Computed values

* zirconium germanate [P4/nbm], under biaxial strain of +2% in the (001) plane: PET-OMAD-S (machine-learned potential) elastic strain energy 10.30 meV/atom, average in-plane stress (σ_xx + σ_yy)/2 (tensile > 0) 7.817 GPa
* Nb5Te2 [I4/mmm], +2% biaxial strain in the (001) plane: r2SCAN+D3(BJ) (remark: doubtful) elastic strain energy 12.18 meV/atom
* AlAgF6 [R-3], -3% uniaxial strain along [0001], other dimensions held: DFT (r2SCAN) elastic strain energy 4.825 meV/atom, axial stress under uniaxial loading (tensile positive) -3.329 GPa
* Pd5Ni4 [Immm], uniaxial strain ε = -1% along [100]: MEAM (force field) elastic strain energy 0.784 meV/atom, axial stress under uniaxial loading (tensile positive) -1.937 GPa
* Sr2CaBi2 [Cmc2_1], under biaxial strain of +2% in the (001) plane: DFT (r2SCAN) (remark: doubtful: it relaxed to a cell whose proportions differ from the given one's by over 8%) elastic strain energy 3.629 meV/atom, average in-plane stress (σ_xx + σ_yy)/2 (tensile > 0) 0.676 GPa
* Ni2AgCu5 [Pmm2], uniaxial strain ε = -3% along [100]: PET-OMat-S (machine-learned potential) elastic strain energy 4.672 meV/atom, axial stress under uniaxial loading (tensile positive) -4.394 GPa
* In4AlP2Sb3 [C2], +1.8% shear strain between [001] and [010]: DFT (PBEsol) elastic strain energy 1.021 meV/atom, τ 0.627 GPa
* pyrite-type platinum dioxide, under biaxial strain of +1.2% in the (111) plane: DFT (r2SCAN) elastic strain energy 4.651 meV/atom, average in-plane stress (σ_xx + σ_yy)/2 (tensile > 0) 6.547 GPa
* ordered CuIn0.5Al0.5O2 [P2/m], under biaxial strain of -0.5% in the (100) plane: SevenNet-l3i5 (machine-learned potential) elastic strain energy 0.412 meV/atom, average in-plane stress (σ_xx + σ_yy)/2 (tensile > 0) -1.076 GPa
* Pb2CdSSe2 [I4mm], +1.6% biaxial strain in the (001) plane: DFT (r2SCAN) elastic strain energy 4.464 meV/atom, average in-plane stress (σ_xx + σ_yy)/2 (tensile > 0) 1.730 GPa
* manganese disulfide [P6_3mc], (0001)-plane biaxial strain: -3.6%, cell clamped out of plane: r2SCAN+rVV10 (remark: doubtful) elastic strain energy 27.70 meV/atom
* TiWNiAl5 [P2], +1.5% uniaxial strain along [010]: PET-OMat-S (machine-learned potential) elastic strain energy 2.633 meV/atom, axial stress under uniaxial loading (tensile positive) 3.651 GPa
* ordered Ti2Ru3BiSb0.5As0.5 [Cm], under biaxial strain of -1% in the (001) plane: DFT (r2SCAN) elastic strain energy 3.566 meV/atom, average in-plane stress (σ_xx + σ_yy)/2 (tensile > 0) -3.162 GPa
* ordered Cd0.5Zn0.5Se0.875Te0.125 [Pmm2], sheared by +3% between the [001] and [100] axes: PET-OMat-S (machine-learned potential) elastic strain energy 2.014 meV/atom, τ 0.795 GPa
* ZrTiO4 [Pmmm], +1.2% uniaxial strain along [010]: SevenNet-l3i5 (machine-learned potential) elastic strain energy 1.901 meV/atom, axial stress under uniaxial loading (tensile positive) 4.163 GPa
* BaAl2ZrO6 [P2_1/c], under biaxial strain of -1.2% in the (001) plane: MACE-MPA-0 (machine-learned potential) elastic strain energy 2.093 meV/atom, average in-plane stress (σ_xx + σ_yy)/2 (tensile > 0) -1.979 GPa
* IrNi5 [C2/m], +1.6% uniaxial strain along [001]: PET-OMat-S (machine-learned potential) elastic strain energy 2.186 meV/atom, axial stress under uniaxial loading (tensile positive) 3.724 GPa
* W3Si2 [P4/mbm], under biaxial strain of -1% in the (001) plane: DFT (r2SCAN) elastic strain energy 3.335 meV/atom, average in-plane stress (σ_xx + σ_yy)/2 (tensile > 0) -3.788 GPa
* Mn2Ga2Si [P-3m1], -2% biaxial strain in the (0001) plane: DFT (r2SCAN) (remark: doubtful) elastic strain energy 10.58 meV/atom, average in-plane stress (σ_xx + σ_yy)/2 (tensile > 0) -6.071 GPa
* TiSiGe [P2/c], (010)-plane biaxial strain: -4.5%, cell clamped out of plane: PET-OMAD-S (machine-learned potential) elastic strain energy 61.66 meV/atom, average in-plane stress (σ_xx + σ_yy)/2 (tensile > 0) -17.02 GPa
* TiVGe4 [F222], (001)-plane biaxial strain: +2.4%, cell clamped out of plane: SevenNet-l3i5 (machine-learned potential) elastic strain energy 12.59 meV/atom, average in-plane stress (σ_xx + σ_yy)/2 (tensile > 0) 5.052 GPa
* Fe4Co2PdNi [P4mm], uniaxial strain ε = +1% along [110]: MACE-MPA-0 (machine-learned potential) (remark: doubtful: it relaxed to a cell whose proportions differ from the given one's by over 8%) elastic strain energy 0.392 meV/atom, axial stress under uniaxial loading (tensile positive) 1.054 GPa
* CsK2TlCl4 [P2/m], +1.5% biaxial strain in the (010) plane, other dimensions held: PET-OMat-S (machine-learned potential) elastic strain energy 1.716 meV/atom, average in-plane stress (σ_xx + σ_yy)/2 (tensile > 0) 0.500 GPa
* LuBiO4 [P21/c], +1% uniaxial strain along [001], other dimensions held: DFT (PBEsol) elastic strain energy 0.865 meV/atom, axial stress under uniaxial loading (tensile positive) 2.119 GPa